Calculated properties

vanadium disilicide (VSi₂) (No. 180), O bound to the V vacancy, O coordinated by 3 Si, vacancy formation energy included, O referenced to O₂ gas and removed V to elemental V by r2SCAN+rVV10 on rescaled r2SCAN geometries (remark: not checked against measurements) → heat of solution without zero-point correction 1.60 eV, E_sol incl. r2SCAN ZPE 1.63 eV
P-substituted InSb (F-43m, 3.12% P occupancy on the Sb site, 4.5×10²⁰ cm⁻³), neutral dopant repeated periodically, cell clamped at the dopant-free r2SCAN+rVV10 lattice, SO coupling ignored by HSE06 on r2SCAN geometries (remark: this method missed its lab check) → calculated E_g(doped) − E_g(undoped), taken between host-like band edges -0.070 eV
BCl₃ adsorption on GaAs(110) bearing Ga–OH and As–H terminations, one per top atom, coverage 0.74 × 10¹⁴ cm⁻², molecular state by r2SCAN+rVV10 (remark: not checked against measurements; the surface is metastable, as it has a lower form; at best metastable, as a reacted form is lower in r2SCAN+rVV10) → E_ad (negative values indicate attraction to the surface) -1.77 eV
NiF2(110), reaction Ni* + 2 F* + Si(CH3)3(OCH3)(g) → Ni vacancy + NiF(OCH3)(g) + SiF(CH3)3(g) at a top Ni atom (originally bonded to 5 F), 1.20 nm² cell by RPBE//r2SCAN+rVV10 (remark: r2SCAN+rVV10 missed its lab check on which materials etch) → energy of the overall reaction per atom removed 2.03 eV
near-interface V_Ga at the Al₂O₃/In₀.₅Ga₀.₅As(001) interface, As-terminated, interface 1 (Al₂O₃ on the upper As-terminated In₀.₅Ga₀.₅As(001) face), 5.4 Å into the In₀.₅Ga₀.₅As by HSE06 hybrid DFT (remark: one site in one model; a metastable level; this method missed its lab check) → (-2/-3) charge transition level above the VBM of In₀.₅Ga₀.₅As 0.52 eV
freestanding (001)-oriented Hf₀.₅Zr₀.₅O₂ thin film 6 cation layers thick, cut from the ferroelectric orthorhombic Pca2_1 phase, polar axis c, Hf and Zr in alternate planes, 1×2 cell, with 2 × (OH⁻ added on the positive face and H⁺ added on the negative face), doped with 1 Ce for Hf per 53 Å² cell, dopants in the outermost cation layer at the polarization's negative face by LDA on r2SCAN+rVV10 geometries (remark: not checked against measurements; sensitive to the arrangement of H) → dopant-induced shift in the vacuum-level step ΔE_vac (P+ surface minus P− surface) -0.52 eV
gas-phase dissociation Co(CO)(NO)(PMe3)⁺ → Co(NO)(PMe3)⁺ + CO by ωB97M-V//ωB97X-D3(BJ) (remark: not checked against measurements; spin-contaminated; a ground state's spin is unsure) → dissociation energy at 0 K 0.85 eV
polar α-In₂Se₃-type monolayer In₂S₃ carrying a GaSe-type AlTe monolayer on top, AlTe in the GaSe structure on the sixfold side of the polar layer, whose dipole points away from it, 1×1 on 1×1 cells, polar layer strained to fit by rev-vdW-DF2 with spin-orbit coupling (remark: not checked against measurements; rough, as the gap is nearly or fully closed) → valence band edge of GaSe-type AlTe relative to the vacuum below the polar layer -4.864 eV, conduction band edge of GaSe-type AlTe relative to the vacuum below the polar layer -3.154 eV